- BiOBr (Pnma, no. 62), +1.5% biaxial strain in the (001) plane: r2SCAN static dielectric constant κ 28